Calculated properties

r2SCAN+rVV10 gives substitutional beryllium on the lead site (BePb) in rock salt PbSe a closest beryllium–selenium distance, charge state 0 of 2.17 Å and an off-center displacement of Be (charge state 0) of 1.26 Å.